First-principles data

Within DFT (r2SCAN), SrTaNb2C6 (Cm) (-3.6% biaxial strain in the (010) plane, other dimensions held) is found to have a density of states within about 0.2 eV of the Fermi level of 0.357 states/eV per atom.

A nanosheet of W2VS4Se2 was studied in RPBE, where its density of states within about 0.2 eV of the Fermi level equals 0.389 states/eV per atom, its spin polarisation near the Fermi level equals 0.09 % and its largest spin moment on one atom equals 0.313 μB.

HfNbN2 (P4/mmm, tetragonal) was studied in RPBE, where its density of states within about 0.2 eV of the Fermi level equals 0.447 states/eV per atom and its mean Fermi velocity equals 8.301 10⁵ m/s.

Within DFT (LDA), TaWSe2Te2 (P-6m2, hexagonal) (-0.75% biaxial strain in the (0001) plane) is found to have a density of states within about 0.2 eV of the Fermi level of 0.811 states/eV per atom.